Calculated properties

Task: estimate the PBEsol result for orthorhombic Ba3SrBi2S (space group Immm) (remark: doubtful: the cell and its end members may not have kept one structure).
Answer: enthalpy of mixing ΔH_mix from the I4/mmm end members Sr4Bi2S and Ba4Bi2S -30.72 meV/atom

Q: What does r²SCAN+SOC give for tetragonal Ba2Sr2Bi2S (space group I4/mmm) (remark: doubtful: the cell and its end members may not have kept one structure)?
A: The enthalpy of mixing ΔH_mix from the I4/mmm end members Sr4Bi2S and Ba4Bi2S is -78.63 meV/atom.